Calculations on triclinic Bi2SO5 in No. 1 (at p = 5 GPa) with vdW-DF-cx yield a mean electron effective mass of 0.46 m_e. As measured, Nb3In (Pm-3n) has a band gap of 0 eV (a metal, no gap). Calculations on hexagonal Nb3In intermetallic in No. 194 with DFT-PBEsol yield a calculated band gap of 0.00 eV. Calculations on monoclinic Li2Sc2SiS6 in No. 9 with LMBJ (remark: doubtful) yield a mean electron effective mass of 3.44 m_e. With DFT-HSE06, we obtain for alpha-ThSi2-type LaSi2 in I41/amd a volume of 21.7 Å³/atom.